First-principles data

[DFT (r2SCAN)] BiCuGe2O6 (C2/c, #15): electrons per atom (filled shells, Bi 6s) = 1.8, band centre from the valence band top (filled shells, Bi 6s) = -9.66 eV, electrons per atom (filled shells, Bi 6p) = 1.2, band centre from the valence band top (filled shells, Bi 6p) = -5.57 eV, electrons per atom (filled shells, Cu 3d) = 9.7, band centre from the valence band top (filled shells, Cu 3d) = -0.61 eV
[DFT (r2SCAN)] Ir4Zn2InSn (P4/mmm, #123): electrons per atom (filled shells, In 5p) = 2.5, band centre from the Fermi level (filled shells, In 5p) = -4.70 eV, electrons per atom (filled shells, Sn 5s) = 1.3, band centre from the Fermi level (filled shells, Sn 5s) = -9.35 eV, electrons per atom (filled shells, Sn 5p) = 2.8, band centre from the Fermi level (filled shells, Sn 5p) = -5.25 eV
[DFT (r2SCAN)] Sr3Ru4Sn4 (I-43m): electrons per atom (filled shells, Ru 4d) = 7.6, band centre from the Fermi level (filled shells, Ru 4d) = -2.08 eV, electrons per atom (filled shells, Sn 5s) = 1.5, band centre from the Fermi level (filled shells, Sn 5s) = -7.70 eV, electrons per atom (filled shells, Sn 5p) = 3.1, band centre from the Fermi level (filled shells, Sn 5p) = -2.55 eV
[r²SCAN+rVV10] C8H18BrNO2SZn (P-1): electrons per atom (filled shells, N 2p) = 3.4, band centre from the valence band top (filled shells, N 2p) = -4.97 eV, electrons per atom (filled shells, H 1s) = 0.7, band centre from the valence band top (filled shells, H 1s) = -5.19 eV, electrons per atom (filled shells, Zn 3d) = 10, band centre from the valence band top (filled shells, Zn 3d) = -4.81 eV